Computed values

Crystal  Space group  System  Theory  Remark  Result
the aqueous cleavage of the Sc-N bond of Sc(OH)F(H2O)-NHSc(OH)2(H2O) (a cluster model of ScN) by water  -  3 further explicit waters, in pure water, hydrolysis  ωB97M-V/SMD//B3LYP-D4  this method missed its lab check; the metal has fewer neighbors than in many solids, so may react far more easily than its film; the metal may hold too few waters; ωB97M-V's barriers on metals are below measured ones; forms with a further bridge, which can be much lower, were left out  gas-phase electronic term ΔE‡_gas of the Gibbs energy of activation at 25 °C 27.3 kJ mol⁻¹; implicit-solvent correction to the activation free energy at 25 °C 15.7 kJ mol⁻¹; zero-point vibrational energy (ZPVE) contribution to the Gibbs energy of activation at 25 °C 5.1 kJ mol⁻¹; thermal enthalpy contribution to ΔG‡ at 25 °C -11.4 kJ mol⁻¹; entropic component of the activation free energy (−TΔS, 25 °C) 24.8 kJ mol⁻¹
monoclinic (P21/c) HfO2 with Sr on 6.25% of the cation sites and Nb on 12.5% of the cation sites  -  stress-free, one quasi-random Hf26Nb4Sr2O64 cell  DFT (LDA)  not checked against measurements  direction-averaged optical permittivity 5.18
Ta(110) with 0.8 Cl per nm² on its terrace  -  etch step *TaCl + *Cl → TaCl2(g) (the Ta is an adatom, and takes Cl from the terrace), 1.23 nm² cell  r2SCAN+rVV10  not checked against measurements; the product is barely a minimum  reaction energy with the products still adsorbed 0.30 eV
C on O's site with added H near the interface of amorphous HfO2 on amorphous InGaZnO4  -  3.1 Å into the amorphous InGaZnO4 from interface 1  TASK  one site in one model; a metastable level in HSE06; the glass itself may hold the carrier; the passivant doesn't stay bonded at the defect; includes a wider rearrangement of the stack; an unsure charge correction; its depth differs with its charge; the same calculation in HSE06 missed its lab check  +6/+5 CTL referenced to the VBM of amorphous InGaZnO4 0.10 eV
amorphous InGaZnO_x (In/Ga/Zn molar ratio 3/1/1)  -  In atom (bonded to 5 O at 2.03 to 2.35 Å), melt-quench model no. 8, without defects  HSE06 on r2SCAN geometries  such values missed their lab check, which had only other elements; a learned potential made the glass  C_Q(¹¹⁵In) 309 MHz
rhombohedral InGaZnO4 (R3m) with La substituting for 11.1% of the Ga (1.4×10²¹ dopants per cm³)  -  crystalline, Ga and Zn in distinct layers, ordered neutral dopants, lattice constants fixed at pristine r2SCAN values, SOC neglected  HSE06 on r2SCAN geometries  not checked against measurements  free carriers per dopant in the host bands 0.00; calculated band gap E_g of the undoped host 2.995 eV; calculated gap between occupied and unoccupied bands of the doped supercell at the sampled k-points 3.101 eV
an extra Rh atom in amorphous As2Se3  -  charge +2, Fermi level at mid-gap, mean over cells' lowest sites  DFT (r2SCAN)  not checked against measurements; a learned potential made the glass; the guest binds to a flaw of the glass in some cells; charge or spin leaves the guest in some cells  E_sol (ref. bulk Rh) 0.42 eV; E_sol vs. isolated Rh atom -4.99 eV
reaction Ir(EtCp)(chd)* → Ir(cyclo[C(CHCH3)CHCHCHCH])(chd)* + H* on Ir(211) precovered with 7.7 NH per nm²  -  1.82 nm² cell, chd: 1,3-cyclohexadiene  harmonic transition-state theory on RPBE//rev-vdW-DF2  may be too fast, as any rise to the separated fragments isn't counted  log10 of the reactive sticking coefficient at 300 °C, neglecting site blocking by the layer -34.7
cubic In2O3  -  Te-on-O substitution, ground-state structure at each charge state q  hybrid DFT (HSE06)  not checked against measurements  (+2/0) charge transition level above the VBM at -1.5% hydrostatic volume change 2.213 eV; (+2/0) charge transition level above the VBM at +1.5% hydrostatic volume change 2.166 eV; E_v-referenced +2/0 charge-state transition energy at -2% biaxial strain in the (001) plane, most favourable orientation 2.249 eV; E_v-referenced +2/0 charge-state transition energy at +2% biaxial strain in the (001) plane, most favourable orientation 2.165 eV; (+2/0) charge transition level above the VBM at -1% strain under uniaxial stress along [110], most favorable defect orientation 2.195 eV; (+2/0) charge transition level above the VBM at +1% strain under uniaxial stress along [110], most favorable defect orientation 2.174 eV
the reaction WOCl4* → WOCl3* + Cl* on Si-terminated tetragonal WSi2(112) precovered with 4.8 CH3 per nm²  -  1.24 nm² cell  harmonic transition-state theory on rev-vdW-DF2  this method missed its lab check on clean surfaces' barriers; includes a transfer of charge that depends on the cell, and is probably overstated; the surface itself rearranges; the layer rearranges into a higher form than its reference, and a lower one may exist; DFT didn't follow the whole path; may be too fast, as any rise to the separated fragments isn't counted  log10 of the forward rate constant in s⁻¹ at 200 °C -4.3; log10 of the forward rate constant in s⁻¹ at 300 °C -1.5; log10 of the forward rate constant in s⁻¹ at 400 °C 0.4
Pca2₁ ZrO2 with Ca on 6.25% and Ta on 12.5% of the cation sites  -  σ = 0, Zr26Ta4Ca2O64 SQS (one configuration), homogeneous P reversal through Pbcm, O anions traversing the metal planes  DFT (LDA)  the same calculation in r2SCAN+rVV10 missed its lab check; real films switch at far lower fields  intrinsic coercive field from the maximum slope of the switching path, forward 15.8 MV/cm; intrinsic coercive field from max. dE/dP along the path, backward switching 17.9 MV/cm
α-Al2O3  -  Cl–Ga complex (Cl_{O}–Ga_{Al}), charge -1, atom: Ga with 3 O at 2.04 to 2.16 Å and 1 Cl at 2.55 Å, part of the defect  DFT (r2SCAN)  -  Ga Bader charge q (ground state) 0.81 e
H interstitial in 2:2:1 (In:Ga:Zn) amorphous In-Ga-Zn oxide  -  N = 168 atoms, sample 6, E_F − E_CBM = 0, with respect to ½H2  DD-PBE0  a learned potential made the glass; not checked against measurements  E_form at the most stable site (q = -1, hydride only for q = -1) -0.02 eV
polar orthorhombic HfO2 (space group Pca2_1) with 3.12% of the cations replaced by Y and 1.56% of the anions replaced by F  -  stress-free, one Hf31YO63F SQS, monodomain, 1 = long axis, 3 = polarization direction with fluorite as the nonpolar reference  hybrid DFT (HSE06)  not checked against measurements  piezo coefficient d33 -1.6 pm/V; piezo coefficient d31 -3.8 pm/V; piezo coefficient d32 -1.5 pm/V; piezo coefficient d15 -3.4 pm/V; piezo coefficient d24 5.4 pm/V; effective piezoelectric coefficient d33,f of a clamped film along c -3.10 pm/V
Mg-doped rock-salt BaO (1 Mg replacing Ba in 16 formula units)  -  fully relaxed, R3m, pseudocubic setting, a ≤ b ≤ c  r2SCAN+rVV10  not checked against measurements; the cell is polar, so this may be a frozen ferroelectric's response; includes local shifts around the defects  ionic polarisation using formal charges 11.4 μC cm⁻²
RhAl  Pm-3m  Mn-on-Al substitution, chemical potentials bounded by the elemental phases or spontaneous vacancy formation, competing compounds not considered  RPBE on r2SCAN geometries  not checked against measurements  dissolution energy of Mn from bulk Mn (Rh-rich) -0.74 eV; dissolution energy of Mn from bulk Mn (Al-rich) 0.85 eV
a free-standing (110) film of 8 cation layers cut from cubic (Fm-3m) ZrO2  -  with 3 H2O taken up on each face per 36 Å² cell  r2SCAN+rVV10  not checked against measurements; the film left that phase as it relaxed, and what it became depends on the search; some molecules are loosely bound and turn easily; sensitive to the arrangement of H; the k-mesh can miss a band edge  higher of the two faces' vacuum levels minus the valence band edge energy 7.18 eV; ionization energy (IE) on the side with the lower vacuum energy 5.92 eV; χ (face with higher E_vac) 2.64 eV; depth of the conduction band minimum below the lower of the two surface vacuum levels 1.38 eV
amorphous indium-gallium oxide (2:1 In:Ga)  -  Ga atom (bonded to 5 O; 3.62 Å from the defect) at interstitial H (charge -1; as H on metal; nearest metals Ga at 1.6 Å, In at 2.5 Å, In at 2.8 Å, In at 3.0 Å and Ga at 3.2 Å)  DFT (r2SCAN)  such values missed their lab check; a learned potential made the glass; usually not the lowest form at this charge; the sign means little, as η is near 1  ⁷¹Ga quadrupole coupling constant (C_Q) 14.6 MHz; EFG asymmetry parameter η 1
amorphous InGaZnO4 quenched at 3 K/ps  -  O atom (bonded to 1 In, 1 Ga and 2 Zn; 3.27 Å from the defect) at an O vacancy (charge 0; the missing O was bonded to 2 In and 1 Ga; nearest metals In at 1.4 Å, In at 2.3 Å, Ga at 2.4 Å, In at 3.1 Å and Zn at 3.2 Å)  LAK on r2SCAN geometries  such values missed their lab check; a learned potential made the glass  ¹⁷O quadrupolar coupling constant C_Q 2.93 MHz
adsorbate-free Si(001)-2×1 with SB steps in the rebonded configuration  -  reaction Si3H8(g) → SiH(SiH3)2* + H* (dissociative adsorption) at two neighbouring rebonded atoms at a step's foot (bare Si and bare Si), surface supercell of 4.73 nm²  RPBE//r2SCAN+rVV10  r2SCAN+rVV10 missed its lab check on barriers; a structure isn't fully relaxed; its electronic state is in doubt; other bonds change too; the steps were kept buckled, though a level form with spins is lower in some methods  ΔE‡_rev, largest rise from a minimum to a saddle 1.88 eV
amorphous indium-gallium oxide (1:1 In:Ga)  -  O atom (bonded to 2 In and 1 Ga; 2.75 Å from the defect) at an O vacancy holding one H (charge +1; as H on metal; the missing O was bonded to 2 In and 1 Ga; nearest metals Ga at 1.7 Å, In at 2.2 Å, In at 2.3 Å, In at 3.6 Å and In at 3.7 Å)  DFT (r2SCAN)  such values missed their lab check; a learned potential made the glass  ¹⁷O quadrupolar coupling constant C_Q 5.95 MHz; EFG asymmetry parameter η 0.42
bare Ti(0001)  -  C atom (in C4MoO4; bonded to O and Mo, and to 3 Ti of the surface; one of 3 alike) of reacted Mo(CO)6 (split into C4MoO4 (on Ti), C (on Ti), O (on Ti) and CO (on Ti)), coverage 0.84 per nm²  r2SCAN on r2SCAN+rVV10 geometries  other products may be lower  ground-state QTAIM charge of C -0.54 e; Bader charge on core-ionised C, counting the hole's positive charge -0.85 e; screening electrons gained by the adsorbate with the core hole (Bader count, which overstates charge transfer) 0.95; range of initial-state C 1s core-level shifts among like atoms (max − min) 0.50 eV
BN  F-43m  antisite N on the B sublattice, spin-polarized, total moment 1 μB at charge state +1 and 0 μB at charge state 0  DD-r2SCAN  from an extrapolated curve; such barriers missed their lab check, and real ones can be far lower  E_b,n (classical, CC diagram, q = +1 before capture) 2.35 eV
tetragonal rutile SnO2  -  Sn vacancy defect, spin-polarized, total moment 1 μB at charge state -3 and 0 μB at charge state -4  DD-r2SCAN  an unsure charge correction; the carrier changes its orbital on the way; from an extrapolated curve; such barriers missed their lab check, and real ones can be far lower  E_b,p (classical, CC diagram, q = -4 before capture) 0.72 eV
a bilayer of MoSiGeN4 (N-Ge-N-Mo-N-Si-N from the bottom) on MoSiGeN4 (N-Si-N-Mo-N-Ge-N from the bottom) in AbBcBbA CbBaBbC stacking  -  sites lettered from the bottom, anions in capitals  DFT (LDA)  not checked against measurements  vacuum-aligned VBM (upper-side vacuum) -5.284 eV; E_CBM w.r.t. the vacuum above the top surface -4.037 eV
Ge vacancy near the GeO2/Ge(001) interface  -  site in the amorphous GeO2 film, 0.1 Å off interface 2, bonds to 1 germanium and 3 oxygen  DFT (r2SCAN)  one site in one model; shallow levels aren't counted; includes a wider rearrangement of the stack  stable charge state throughout the Ge band gap 0.00 e
dissociation of adsorbed AlH(CH3) into Al(CH3)* and H* on Al-terminated Ni2Al3(10-11)  -  -  harmonic transition-state theory on rev-vdW-DF2  this method missed its lab check on barriers  log10 of the forward rate constant in s⁻¹ at 200 °C 10.6; log10 of the forward rate constant in s⁻¹ at 300 °C 11.1; log10 of the forward rate constant in s⁻¹ at 400 °C 11.4; log10 of the site-normalized backward rate constant in s⁻¹ at unit coverages, 300 °C 9.8
m-phase Hf0.5Zr0.5O2 (P21/c), Si dopant at 6.25% of cation sites, non-charge-compensated O vacancies at 1.56% of O sites  -  zero pressure, one Hf15Zr15Si2O63 SQS  DFT-PBEsol  not checked against measurements  total energy relative to the ferroelectric orthorhombic phase (Pca21) -51.2 meV per formula unit
ferroelectric o-phase (Pca21) HfO2 (001) layer between two grounded W (110) contacts  -  8 cation planes thick, bcc W strained to fit the film, abrupt single-domain model, polarization counted from cubic fluorite, with 1/2 O removed for each outermost cation at its top interface, polarized toward the top interface, planes counted from the interface that the polarization points away from  r2SCAN+rVV10  not checked against measurements  mean QTAIM charge of the cations in cation plane 1 2.43 e; mean QTAIM charge of the cations in cation plane 2 2.66 e; mean QTAIM charge of the cations in cation plane 3 2.66 e; mean QTAIM charge of the cations in cation plane 4 2.66 e; mean QTAIM charge of the cations in cation plane 5 2.66 e; mean QTAIM charge of the cations in cation plane 6 2.66 e
SiH3CH3* → SiH2CH3* + H* on Cl-precovered, Si-terminated NiSi2(111) (9.5 Cl/nm²)  -  A = 1.15 nm²  r2SCAN+rVV10//rev-vdW-DF2  the same calculation in rev-vdW-DF2 missed its lab check on clean surfaces' barriers; the surface itself rearranges; the layer rearranges into a higher form than its reference, and a lower one may exist  transition-state energy relative to the adsorbed reactant 1.78 eV; activation energy of the reverse reaction from the separately adsorbed products 1.18 eV; E_a,app (from the gas-phase reactant) 1.54 eV
amorphous In-Ga-Zn oxide (In:Ga:Zn = 1:4:1)  -  Ga atom (bonded to 4 O; 3.76 Å from the defect) at interstitial H (charge -1; as a hydroxyl; nearest metals Ga at 2.4 Å, Zn at 2.5 Å, Ga at 2.8 Å, In at 2.8 Å and Zn at 3.0 Å)  DFT (r2SCAN)  such values missed their lab check; a learned potential made the glass; metals trap two of the electrons, and in HSE06 such forms are almost never as stable as charge +1  ⁷¹Ga quadrupole coupling constant (C_Q) -17.0 MHz; EFG asymmetry parameter η 0.72
OH/H-terminated AlN(10-10) (one OH on each surface Al, one H on each surface N)  -  band of the antisymmetric C-H stretch of CH3 bonded to N (the higher in wavenumber of 2 such; 5 modes per cell) at the reacting site after the step O-H* + Hf(NMe2)4 → O-Hf(NMe2)3* + HNMe2, simulation cell of 0.9 nm²  r2SCAN+rVV10  noisy force constants; the product may have lower forms  Cartesian interatomic force constant along the bond 28.9 eV/Å²